1. tetragonal SiS2 (space group I-42d), (110) surface, 8.0 Å film: PBEsol+D3(BJ) (remark: doubtful: it includes the strain energy of another functional's geometry) surface energy σ 0.8 J/m2
2. hexagonal close-packed ruthenium, (10-10) facet, 9.4 Å thick film: MACE-MPA-0 (machine-learned potential) surface energy σ 2.9 J/m2
3. orthorhombic ordered Ta0.5Nb0.5As0.5P0.5 (space group Imm2), (010) facet, 6.9 Å thick film: DFT (PBE) surface energy σ 2.4 J/m2
4. rock salt scandium phosphide (space group Fm-3m), (001) facet, 15.8 Å thick film: PW91 (remark: doubtful: it includes the strain energy of another functional's geometry) surface energy σ 0.7 J/m2
5. BaSrNF (space group R3m), (11-20) surface, 5.8 Å film: DFT (PBEsol) surface energy σ 0.8 J/m2
6. orthorhombic N2TaV (space group Imm2), (100) facet, 7.1 Å thick film: DFT (PBEsol) surface energy σ 3.4 J/m2
7. C16 Zr2Ni (space group I4/mcm), (101) surface, 6.0 Å film: DFT (PBEsol) surface energy σ 2.0 J/m2
8. orthorhombic CuPdSn2 (space group Pnnm), (010) facet, 7.0 Å thick film: DFT (PBEsol) surface energy σ 1.1 J/m2
9. PtAgCu3 (space group R3m), (11-20) surface, 6.8 Å film: DFT (PBE) surface energy σ 1.4 J/m2
10. w-boron nitride, (10-10) facet, 11.0 Å thick film: DFT (PBEsol) (remark: doubtful: it includes the strain energy of another functional's geometry) surface energy σ 2.5 J/m2
11. Y3Ru (space group Pnma), (100) surface, 10.8 Å film: CHGNet 0.3.0 (machine-learned potential) surface energy σ 0.7 J/m2
12. MgO (space group Fm-3m), (001) surface, 6.3 Å film: WC (remark: doubtful: it includes the strain energy of another functional's geometry) surface energy σ 1.0 J/m2; vs expt.: surface energy = 1.15 J/m² (single crystal, (001) face, 298 K, in air, cleavage)
13. cubic lithium iodide (LiI) (space group Fm-3m), (110) facet, 4.3 Å thick film: r2SCAN+D3(BJ) (remark: doubtful: it includes the strain energy of another functional's geometry) surface energy σ 0.2 J/m2
14. Mo (space group Im-3m), (110) surface, 6.6 Å film: DFT (r2SCAN) surface energy σ 3.1 J/m2; vs expt.: Mo (Im-3m): mean surface energy = 1.96 J/m² (solid at melting point)
15. Sc3InN4 (space group C2/m), (010) surface, 8.1 Å film: PET-OMat-S+D3(BJ) (machine-learned potential) surface energy σ 2.9 J/m2
16. bronze-phase titanium dioxide, (100) facet, 11.8 Å thick film: DFT (PBE) surface energy σ 0.7 J/m2; vs expt.: TiO2 (rutile, P42/mnm): mean surface energy = 2.2 J/m² (surface enthalpy)